## Sb_1 on clean RuAl(110)
RPBE results
remark: the same calculation in r2SCAN+rVV10 missed its lab check on barriers
lowest hopping diffusion barrier: 0.641 eV

## isolated aluminum adatom on the (111) surface of rhodium subjected to 1.5% tensile biaxial strain
PBEsol results
remark: not checked against measurements
lowest hopping diffusion barrier: 0.228 eV

## a single Ti adatom on Si(111), with one F on each top Si atom
HSE06//r²SCAN+rVV10 results
remark: the same calculation in r2SCAN+rVV10 missed its lab check on barriers; the adatom is metastable, as it's lower once it enters or rearranges the surface; it may sink or react before it hops; the program warned about an electronic state; an idealized termination
lowest hopping diffusion barrier: 0.394 eV

## isolated Co adatom on Mo(110) with 25% Cr in the top layer
RPBE results
remark: not checked against measurements; functionals disagree on its spin; the added element's arrangement is assumed
lowest hopping diffusion barrier: 0.572 eV
exchange diffusion barrier with a surface atom: 1.422 eV